Calculated properties

compound & symmetry & system & method & computed band gap [eV] \\
\hline
VGe2 & I4/mmm, no. 139 & +3.6% shear, axes [001] and [110] & HSE06 & 0.00 \\
YScIn2N4 & C2/m, no. 12 & (001)-plane biaxial strain: +2.4%, cell clamped out of plane & DD-PBE0 & 2.23 \\